Calculations on Fe60Co20Zr6B14 glass (at.%) with r²SCAN (remark: a learned potential made the glass; this method failed its lab check) yield a vibrational thermal conductivity at 300 K of 0.86 W/(m K). With r²SCAN, we obtain for amorphous Fe66Zr18B16 (remark: a learned potential made the glass; this method failed its lab check) a vibrational thermal conductivity at 300 K of 0.74 W/(m K). Calculations on Fe82Co6B12 glass (at.%) with r²SCAN (remark: a learned potential made the glass; this method failed its lab check) yield a vibrational thermal conductivity at 300 K of 1 W/(m K). Calculations on Fe67Zr20Co13 glass (at.%) with r²SCAN (remark: a learned potential made the glass; this method failed its lab check) yield a vibrational thermal conductivity at 300 K of 0.79 W/(m K). Calculations on amorphous Fe61B21P18 with r²SCAN (remark: a learned potential made the glass; this method failed its lab check) yield a vibrational thermal conductivity at 300 K of 0.77 W/(m K). Calculations on amorphous Fe70B18P7Ta5 with r²SCAN (remark: a learned potential made the glass; this method failed its lab check) yield a vibrational thermal conductivity at 300 K of 0.76 W/(m K). Calculations on amorphous Fe71P17Nb12 with r²SCAN (remark: a learned potential made the glass; this method failed its lab check) yield a vibrational thermal conductivity at 300 K of 0.82 W/(m K). Calculations on Co68Nb18Fe14 glass (at.%) with r²SCAN (remark: a learned potential made the glass; some cells are partly ordered; this method failed its lab check) yield a vibrational thermal conductivity at 300 K of 0.90 W/(m K). With r²SCAN, we obtain for Fe74Ta10Si16 glass (at.%) (remark: a learned potential made the glass; this method failed its lab check) a vibrational thermal conductivity at 300 K of 0.76 W/(m K). With r²SCAN, we obtain for Ni76P24 glass (at.%) (remark: a learned potential made the glass; this method failed its lab check) a vibrational thermal conductivity at 300 K of 0.87 W/(m K). With r²SCAN, we obtain for amorphous Fe63P15Ta14Nb8 (remark: a learned potential made the glass; this method failed its lab check) a vibrational thermal conductivity at 300 K of 0.61 W/(m K). Calculations on Fe68Si20B12 glass (at.%) with r²SCAN (remark: a learned potential made the glass; some cells are partly ordered; this method failed its lab check) yield a vibrational thermal conductivity at 300 K of 0.88 W/(m K).